A neutral Se-site vacancy (V_Se) (site 2 of 2) in orthorhombic Sc₅BiSe₄ (Immm, No. 71) (30-atom cell, from the pure elements) was studied in LDA (remark: doubtful: it includes the strain energy of another functional's geometry), where its defect formation energy equals 4.23 eV.